| formula | system | method | remark | result |
|---|---|---|---|---|
| dissociation of adsorbed C₆H₆ into adsorbed cyclo[CCHCHCHCHCH] and adsorbed H on Rh(111) | - | rev-vdW-DF2 | not checked against measurements | reaction energy for separately adsorbed reactants and products 0.63 eV |
| reaction Rh(acac)(CO)* → Rh(acac)* + CO* on Al/Rh-terminated RhAl(110) | acac: acetylacetonate | rev-vdW-DF2 | this method puts whole depositions too far uphill | reaction energy for separately adsorbed reactants and products 0.19 eV |
| reaction Ni(CH3CH(CH2)CH3)(tmeda)Cl* + H* → Ni(tmeda)Cl* + CH3CH(CH3)CH3* on Al/Ni-terminated NiAl(110) | tmeda: tetramethylethylenediamine | rev-vdW-DF2 | this method puts whole depositions too far uphill | reaction energy for separately adsorbed reactants and products -1.56 eV |
| the reaction IrCl3* + Zn* → IrCl2* + ZnCl* on Ir(111) | - | r2SCAN+rVV10//rev-vdW-DF2 | this method puts whole depositions too far uphill; a bond is so stretched that an adsorbate may be little more than its pieces | reaction energy for separately adsorbed reactants and products -0.54 eV |
| the reaction cyclo[CH(O)CHCHCHCH]* → CHCHCHCH(CH)O* on Mo(111) | - | r2SCAN+rVV10//rev-vdW-DF2 | not checked against measurements | reaction energy for separately adsorbed reactants and products -0.23 eV |
| clean Si(001)-2×1 having a lone tin atom in the subsurface position just under the site | reaction PH3(g) → PH2* + H* (dissociative adsorption) at the two atoms of one dimer (bare Si and bare Si), in-plane supercell area 2.36 nm² | RPBE//r2SCAN+rVV10 | not checked against measurements | reaction energy ΔE, separated reactants → product -1.73 eV |
| clean Ta(110) surface | etch step XeF2(g) → F (on 3 Ta) + XeF (on 3 Ta) (XeF2 breaking its Xe-F bond), 1.23 nm² slab cell | RPBE//r2SCAN+rVV10 | not checked against measurements | ΔE_rxn (separated reactants → product) -3.38 eV |
| otherwise hydrogen-covered silicon (001)-(2×1) surface with SB steps in the rebonded configuration | reaction GeCl2(g) → GeCl2* (addition to dangling bonds; the Ge atom bridges the two sites) at the two atoms of the upper terrace's last dimer (bare Si and bare Si), in-plane supercell area 4.73 nm² | HSE06-D3(BJ)//r2SCAN+rVV10 | not checked against measurements | reaction energy ΔE, separated reactants → product -1.95 eV |
| clean W(110) surface | reaction Hf(NEtMe)4 → C12H31HfN4* + H* (by C-H scission; Hf(NEtMe)4 = tetrakis(ethylmethylamido)hafnium) at a full inhibitor layer of butanal (bound by butanal → C4H7O* + ½ H2; 4.0 per nm²), in-plane cell area 1.48 nm² | r2SCAN+rVV10 | not checked against measurements | reaction energy with the products still adsorbed, referenced to the separated reactants 0.75 eV |
| Pt(CH₂)(CH₃)(ads) → Pt(CH₃)(ads) + CH₂(ads) on Pt(111) | - | rev-vdW-DF2 | this method puts whole depositions too far uphill | reaction energy for separately adsorbed reactants and products 0.39 eV |
| reaction Ni(CH2CHCH2)(Cp)* → Ni(Cp)* + CH2CHCH2* on Si-terminated NiSi2(111) | - | rev-vdW-DF2 | this method puts whole depositions too far uphill | reaction energy for separately adsorbed reactants and products -1.27 eV |
| bare Ru(0001) | reaction MoO2Cl2 → MoO2Cl* + Cl* at a full inhibitor layer of butylphosphonic acid (bound by BuPO3H2 → PC4H10O3* + ½ H2; 5.7 per nm²), less one molecule per cell,, 1.57 nm² cell | rev-vdW-DF2//r2SCAN+rVV10 | not checked against measurements; the reference layer relaxed to a lower form | reaction energy with the products still adsorbed, referenced to the separated reactants -1.81 eV |